Formula  Symmetry  Functional  Volume [Å³ per atom]
Ag1 F1 N1 O4 Rb3  No. 174  r2SCAN  21
Ag2 F6 Li1  No. 143  r2SCAN  13